r2SCAN+D3(BJ) gives Mg2Ga2Te2Se3 in P-3m1 a computed band gap of 0.0 eV.
DFT (PBEsol) predicts that Cu₄Zn₂SiGeS₈ in No. 5 has a computed band gap of 0.9 eV.
HSE06 hybrid DFT gives Pb2Cd2SSe3 in Cm (at 1.5 GPa) a computed band gap of 1.0 eV.
r2SCAN+D3(BJ) gives C₄H₁₂Si in No. 62 (at 2 gigapascals) a computed band gap of 6.8 eV.
evGW0@PBEsol gives Ga₃Al₃Sb₂PAs₃ in No. 8 (uniaxial [100] strain of -3%) a computed band gap of 1.0 eV.
mBEEF gives C₂H₉N₄Se₄P in No. 9 a computed band gap of 2.7 eV.
r2SCAN meta-GGA gives CaLa₂O₄ in No. 63 a computed band gap of 3.1 eV.
DFT (PBEsol) predicts that La2C2As4ClF in Pm (at 2 GPa) has a computed band gap of 0.0 eV.
As measured, Kr (solid, Fm-3m) at ambient pressure has a band gap of 11.7 eV (from Wannier series limit, n=2 and 3 lines, optical exciton series). HSE06+D3 predicts that Kr in Fm-3m (at 1 GPa) has a computed band gap of 8.8 eV.
HSE06+D3(BJ) gives AlAsSiS in No. 156 a computed band gap of 1.8 eV.
DFT-LDA gives NaIF₆ in No. 166 a computed band gap of 3.6 eV.
r2SCAN meta-GGA predicts that Mg₃Nb₆O₁₁ in No. 164 ((101̄0)-plane biaxial strain: +1.5%, cell clamped out of plane) has a computed band gap of 0.5 eV.